DFT results

GGA-PBEsol run on PdRhIn2 (P4/mmm) finished: orientation-averaged ρλ product = 11.20 10⁻¹⁶ Ω m², ρλ perpendicular to the c-axis = 13.04 10⁻¹⁶ Ω m², c-axis resistivity–mean free path product = 8.743 10⁻¹⁶ Ω m², Hill-averaged Poisson ratio = 0.387, longitudinal sound velocity vl (polycrystalline) = 4.342 km s⁻¹, aggregate shear-wave velocity VS = 1.867 km s⁻¹
BEEF-vdW run on InAgAs2 (No. 10) (remark: doubtful) finished: average band velocity magnitude at EF = 6.504 10⁵ m/s